RPBE on r2SCAN geometries predicts that dissolved Ge in Ta4N5 (I4/m) (rich limits set by the pure elements or spontaneous vacancies, ignoring other compounds) (remark: not checked against measurements; this route is in doubt) has an equilibrium Ea for interstitial diffusion from the ground-state site, Ta-rich of 4.93 eV and an equilibrium Ea for interstitial diffusion from the ground-state site, N-rich of 5.54 eV.